Crystal & System & Method & Remark & Result \\
\hline
F on N's site with added H near the interface of Al2O3 on GaN(0001) & distance from interface 1 4.7 Å, within GaN, (0001) Ga-face in contact with Al$_2$O$_3$ & TASK & one site in one model; one charge is only metastable; its depth differs with its charge; the same calculation in HSE06 missed its lab check & transition level above valence band of GaN (+2/+1) -0.58 eV \\
Si dangling bond back-bonded to three N atoms near the Si$_3$N$_4$/GaN(1-100) interface & depth in a-Si$_3$N$_4$ = 4.5 Å, relative to interface 1 & DFT-r2SCAN & one site in one model; one charge is only metastable; the same calculation in HSE06 missed its lab check & transition level above valence band of GaN (+1/0) 2.47 eV; transition level above valence band of GaN (+1/-1) 2.59 eV; transition level above valence band of GaN (0/-1) 2.70 eV \\
near-interface interstitial O atom in the Al$_2$SiO$_5$-on-GaN(0001) stack & 1.3 Å deep in amorphous Al$_2$SiO$_5$, from the N-face GaN(000-1) interface (no. 2), bonded to 2 Al and 1 Si (charge +2) or to 3 Al (charge -2) & DFT-HSE06 & one site in one model; one charge is only metastable; the glass itself may hold the carrier; the defect moves or rebonds away from this site; this method missed its lab check & transition level above valence band of GaN (+2/+1) -0.59 eV; transition level below conduction band of GaN (+2/+1) 3.80 eV; transition level above valence band of amorphous Al2SiO5 (+2/+1) 0.34 eV; transition level below conduction band of amorphous Al2SiO5 (+2/+1) 5.37 eV \\
dangling bond on a Ga atom bonded to three N, with Cl added, near the interface of SiO$_2$ on the polar orientations of GaN & distance from interface 1 0.6 Å, within GaN, (0001) Ga-face in contact with SiO$_2$ & HISS & one site in one model; a metastable level in HSE06; a lower structure may be missing; the passivant also bonds to other atoms; the same calculation in HSE06 missed its lab check & transition level above valence band of GaN (+2/+1) 0.13 eV \\
O-vacancy defect near the interface between HfO$_2$ and GaN(0001) & interface 2, GaN (000-1) (N face)/amorphous HfO$_2$, d = 1.5 Å into the HfO$_2$, site bonded to 3 Hf atoms & HISS & one site in one model; one charge is only metastable; the defect moves or rebonds away from this site; the same calculation in HSE06 missed its lab check & transition level above valence band of GaN (0/-1) 4.20 eV \\
a Ga vacancy near the interface of pseudomorphic Al0.5Ga0.5N on GaN(0001) & 1.0 Å into the GaN from interface 1, the Ga face, (0001), of GaN against Al0.5Ga0.5N, at a site bonded to 4 N & DFT-HSE06 & one site in one model; a metastable level; the defect moves or rebonds away from this site; includes a wider rearrangement of the stack; this method missed its lab check & transition level above valence band of GaN (+3/+2) 0.94 eV; transition level below conduction band of GaN (+3/+2) 2.27 eV; transition level above valence band of Al0.5Ga0.5N (+3/+2) 1.31 eV; transition level below conduction band of Al0.5Ga0.5N (+3/+2) 2.83 eV \\